Calculated properties

optB88-vdW//rev-vdW-DF2 predicts that the dissociation of adsorbed MoOBr2 into adsorbed MoOBr and Br on Mo/Si-terminated tetragonal MoSi2(110) (remark: the same calculation in rev-vdW-DF2 missed its lab check) has a forward barrier Ea,fwd, referenced to the adsorbed reactant of 0.78 eV.

DFT-r2SCAN gives an O atom (bonded to 2 Ga and 1 Zn; to 1 Ga and 2 Zn without the defect; 3.87 Å from the defect) at interstitial H (charge -1; as a hydroxyl; nearest metals Zn at 2.4 Å, Zn at 2.6 Å, Zn at 2.7 Å, Zn at 2.7 Å and Zn at 2.7 Å) in a-GaZnO (Ga:Zn = 1:5) (remark: not checked against measurements; a learned potential made the glass; metals trap two of the electrons, and in HSE06 such forms are almost never as stable as charge +1; includes a lasting rearrangement of the glass; without the cell's charged background, about 0.2 eV higher per unit of positive charge; with the core hole its sign may differ) an initial-state contribution to the O 1s binding energy shift from the average over O atoms in the defect-free film of -0.21 eV and an O 1s binding energy shift in the initial-state approximation, relative to the same atom without the defect of -0.15 eV.

DFT-r2SCAN gives cobalt diffusing by the vacancy mechanism in Pd2Si (palladium silicide) (P-62m) (replacing palladium, with a palladium-site vacancy as its partner) a Bader atomic charge of cobalt in the transition-state configuration of 0.28 e, a μ(Co) at the transition state of 1.70 Bohr magnetons, a defect relaxation volume in the saddle-point configuration of 0.8 Å³, a minimum Co-Si distance at the transition state of 2.40 Å and a minimum Co-Pd distance at the transition state of 2.64 Å.

r²SCAN+rVV10 predicts that a free-standing (101) film of 6 cation layers cut from polar orthorhombic (Pmn21) HfO2 (indexed on a 3.4 × 5.1 × 3.8 Å cell, with 2 H2O taken up on each face per 26 Å² cell, faces named by its polarization as cut) (remark: not checked against measurements; the film left that phase as it relaxed, and what it became depends on the search) has an effective coordination number (ECoN) of cation layer 1 from the positive polar face of 6.8, an effective coordination number (ECoN) of cation layer 2 from the positive polar face of 6.8, an effective coordination number (ECoN) of cation layer 3 from the positive polar face of 6.8, an effective coordination number (ECoN) of cation layer 4 from the positive polar face of 6.8, an effective coordination number (ECoN) of cation layer 5 from the positive polar face of 6.8 and an effective coordination number (ECoN) of cation layer 6 from the positive polar face of 6.8.